Calculated properties

At the PBEsol ΔSCF on HSE06 geometries level, a Si atom (bonded to 1 O at 1.67 Å and 3 Si at 2.35 to 2.37 Å; 4.4 Å from the defect's centre; 0.6 Å into the Si from the interface) at interstitial H (charge -1; 4.5 Å into the Si from the interface) in a stack of SiO₂ on (110) silicon (remark: atoms' shifts narrowly missed their lab check; one small model of the interface; the frozen core made Si's shifts 12% too large in test molecules) shows a Si 2p core-level shift relative to the same atom in the defect-free structure of -0.32 eV, a Si 2p binding-energy shift excluding final-state screening, vs. the same atom with no defect of -0.30 eV and a final-state component of the Si 2p CLS vs. the same atom in the defect-free cell of -0.02 eV.